Simulation summary

With MACE-MPA-0 (machine-learned potential), we obtain for ErZrCo2 in Fm-3m (+3% biaxial strain in the (110) plane) a strain energy Es of 13.65 meV per atom and an average in-plane normal stress (+ tensile, − compressive) of 3.996 GPa.
Calculations on LiAgSc₂Se₄ in No. 82 with PBEsol yield a B0 of 41 GPa.
Calculations on Li₂SrNb₂O₇ in No. 139 (+0.5% biaxial strain in the (001) plane) with r2SCAN yield a strain energy Es of 0.584 meV per atom and an average in-plane normal stress (+ tensile, − compressive) of 1.744 GPa.
With rVV10, we obtain for AgSbS₁₆F₆ in No. 15 (at 1.5 GPa) (remark: without LO-TO splitting) a highest-frequency Γ mode without LO–TO splitting of 592 cm-1.